{"formula": "LiNd6O4(BO3)3F2", "sg": "C2/c, No. 15", "xc": "Boltzmann equation in r²SCAN", "mean width of the phonons, as a share of their frequency, at 300 K by the Boltzmann equation in r2SCAN [%]": 8.37}
{"formula": "Mg2PdAg", "sg": "P4/mmm", "xc": "r²SCAN, from the Fermi surface", "mean plasma frequency [eV]": 8.01}
{"formula": "barium copper oxide BaCu2O2", "sg": "I4_1/amd, No. 141", "xc": "HSE06", "lattice thermal conductivity in HSE06 at 300 K in the best direction [W/(m K)]": 2.85}
{"formula": "intermetallic V2Mn3Ga", "sg": "P-3m1, No. 164", "xc": "r²SCAN", "bulk modulus [GPa]": 90}
{"formula": "Fe2Rh5Ge", "sg": "P4/mmm", "xc": "r²SCAN", "bulk modulus [GPa]": 227}
{"formula": "erbium rhodium germanide Er2Rh12Ge7", "sg": "P-6, No. 174", "xc": "r²SCAN", "formation energy [eV per atom]": -0.8}
{"formula": "cobalt ruthenium selenide CoRuSe4", "sg": "P2_1/c, No. 14", "xc": "r²SCAN, with independent particles", "film's extinction coefficient k at 193 nm": 1.68, "film's refractive index n at 193 nm": 1.55}
{"formula": "dysprosium vanadium oxide Dy2VO5", "sg": "Pnma, No. 62", "xc": "PBEsol+U, on the structure from r²SCAN+U", "electronic permittivity": 4.63}
{"formula": "strontium scandium fluoride SrSc2F8", "sg": "C2/m, No. 12", "xc": "r²SCAN", "electronic permittivity by r2SCAN": 2.63}
{"formula": "CdSe (cadmium selenide)", "sg": "P3_221, No. 154", "case": "temperature: 600, bands: hse06, doping: 21", "xc": "r²SCAN's bands fitted to HSE06's (with spin-orbit coupling)", "band gap of the bands used, in HSE06 with spin-orbit coupling, negative for an overlap [eV]": 0.93}
{"formula": "intermetallic Th3Pt", "sg": "Cmcm, No. 63", "xc": "the bands' velocities (r²SCAN, with PBEsol's spin-orbit correction)", "plasma energy in r2SCAN, with any correction for spin-orbit coupling [eV]": 3.25}
{"formula": "Th2SI2", "sg": "R-3m, No. 166", "xc": "rev-vdW-DF2", "magnetic moment [μB per atom]": 0.0}
{"formula": "zirconium cobalt antimonide Zr5CoSb3", "sg": "P6_3/mcm, No. 193", "xc": "r²SCAN", "magnetic moment [μB per atom]": 0.0}
{"formula": "Na2MoO4 (sodium molybdate)", "sg": "Fd-3m, No. 227", "xc": "Boltzmann equation in the hybrid HSE06", "share of the lattice thermal conductivity that is tunnelling between modes at 300 K by the Boltzmann equation in HSE06 [%]": 16.18, "ratio of the best direction's lattice thermal conductivity to the worst's at 300 K by the Boltzmann equation in HSE06": 1.00, "lattice thermal conductivity in HSE06 at 300 K in the worst direction [W/(m K)]": 1.99, "mean width of the phonons, as a share of their frequency, at 300 K by the Boltzmann equation in HSE06 [%]": 3.82, "mean lattice thermal conductivity at 300 K by the Boltzmann equation in HSE06 [W/(m K)]": 1.99}
{"formula": "Bi2Si3O9", "sg": "P6_3/m, No. 176", "xc": "r²SCAN", "remark": "without LO-TO splitting", "highest zone-center phonon [cm⁻¹]": 1078}
{"formula": "intermetallic MoZn3", "sg": "Pm-3m, No. 221", "xc": "revTPSS", "magnetic moment [μB per atom]": 0.0}